tetragonal Ge1 O2 (I4_1/amd) was studied in DFT-PBEsol, where its E_f equals -1.67 eV/atom. Experimentally, Ge1 O2 (phase not stated) has a formation enthalpy of -131.7 kcal/mol (298 K).
monoclinic Mg5 O6 Zn1 (C2/m) (-1% biaxial strain in the (001) plane) was studied in DFT-PBE, where its a equals 13.00 angstrom, its b lattice parameter equals 2.987 angstrom, its lattice parameter c equals 6.054 angstrom, its mass density equals 4.105 g/cc, its average nearest-neighbor distance equals 2.104 angstrom and its minimum first-shell distance around Zn equals 2.134 angstrom.
Within PET-OMat-S+D3(BJ) (machine-learned potential), Zr4S5Se3 (P3m1) is found to have an E_f of -1.55 eV/atom.
Within PET-OMAD-S+D3(BJ) (machine-learned potential), rhombohedral Bi1 Sb1 Se2 Te1 (R3m) is found to have a mean atomic volume of 27.1 Å3/atom.